Computed values

Q: What does r2SCAN molecular dynamics give for the recoil ejection of Si from the surface of Si(111), with one OH on each top Si atom (kick along the outward normal to the Si atom, which has 4 Si-Si bonds to the surface and lies 2.92 Å below the highest atom, 1.15 nm² cell at 0 K, one trajectory after a recoil of 13.62 eV)?
A: The perpendicular kinetic energy E<sub>⊥</sub> of Si at 5.67 fs is 12.30 eV, the perpendicular kinetic energy E<sub>⊥</sub> of Si at 11.76 fs is 10.22 eV, the perpendicular kinetic energy E<sub>⊥</sub> of Si at 17.34 fs is 8.31 eV, the perpendicular kinetic energy E<sub>⊥</sub> of Si at 25 fs is 6.06 eV, the perpendicular kinetic energy E<sub>⊥</sub> of Si at 33.74 fs is 4.88 eV and the perpendicular kinetic energy E<sub>⊥</sub> of Si at 42.36 fs is 3.96 eV.